Computed values

| formula | system | method | remark | result |
|---|---|---|---|---|
| pristine (110) surface of NiAl | reaction [C6H6N]* + MoO2Cl2 → Cl* + [C6H6N]MoO2Cl at a full inhibitor layer of aniline (bound by aniline → C6H6N* + ½ H2; 4.3 per nm²), 0.92 nm² cell, gas at 10 Pa | transition-state theory on optB88-vdW//r2SCAN+rVV10 | not checked against measurements; from a constrained structure, not a true saddle; the top may be a constrained point on the way into the layer; with estimated vibrations | log10 of the net rate per site in s⁻¹, ignoring competing reactions (250 °C) -11.0; log10 of the net rate per site in s⁻¹, ignoring competing reactions (400 °C) -8.8; log10 of the net rate per site in s⁻¹, ignoring competing reactions (550 °C) -7.3 |
| OH-terminated amorphous SiO₂ (4.1 OH nm⁻²) | reaction O-[C3H9Si]* + Ir(MeCp)(chd) → O-Ir(chd)* + [C3H9Si]MeCp (Ir(MeCp)(chd) = (1,3-cyclohexadiene)(methylcyclopentadienyl)iridium) at a full inhibitor layer of (dimethylamino)trimethylsilane (bound by SiMe3(NMe2) + H* → SiC3H9* + C2H7N; 2.8 per nm²), less one molecule per cell,, 1.45 nm² cell, gas at 10 Pa | transition-state theory on ωB97M-V//r2SCAN+rVV10 | not checked against measurements; from a constrained structure, not a true saddle; one patch of a glass that a learned potential made; the final products' energy is unknown; the slab has a lower form; with estimated vibrations | log10 of the net rate per site in s⁻¹, ignoring competing reactions (150 °C) -34.3; log10 of the net rate per site in s⁻¹, ignoring competing reactions (250 °C) -28.1; log10 of the net rate per site in s⁻¹, ignoring competing reactions (350 °C) -23.9 |
| bare Cu(111) surface | reaction [C4H9S]* + Hf(MeCp)2Me2 → Me* + [C4H9S]Hf(MeCp)2Me (Hf(MeCp)2Me2 = dimethylbis(methylcyclopentadienyl)hafnium) at a full inhibitor layer of butanethiol (bound by BuSH → C4H9S* + ½ H2; 6.1 per nm²), less one molecule per cell,, 1.48 nm² cell, gas at 10 Pa | transition-state theory on r2SCAN+rVV10 | not checked against measurements; an inhibitor lifts off the surface, over an unknown barrier; from a constrained structure, not a true saddle; the final products' energy is unknown; with estimated vibrations | log10 of the net rate per site in s⁻¹, ignoring competing reactions (150 °C) -44.3; log10 of the net rate per site in s⁻¹, ignoring competing reactions (250 °C) -36.3; log10 of the net rate per site in s⁻¹, ignoring competing reactions (350 °C) -30.8 |
| bare Ru(0001) surface | reaction MoO2(acac)2 → MoO(acac)2* + O* (MoO2(acac)2 = bis(acetylacetonato)dioxomolybdenum), 1.57 nm² cell | optB88-vdW//r2SCAN+rVV10 | r2SCAN+rVV10 missed its lab check on barriers; an unconfirmed saddle | transition-state energy (relative to the separated reactants) -2.97 eV |